r2SCAN+rVV10 gives bis(ethylcyclopentadienyl)ruthenium adsorbed on a full inhibitor layer of hexafluoroacetylacetone (enol) (bound by Hhfac → C5HO2F6* + ½ H2; 2.5 per nm²) on clean (0001) surface of ruthenium (1.57 nm² cell) a shortest distance from the molecule's H to an inhibitor's F of 2.51 Å, a z(Ru, precursor) − z(top heavy atom, undisturbed layer) of 1.5 Å and an adsorbate net charge from Bader analysis of 0.28 e.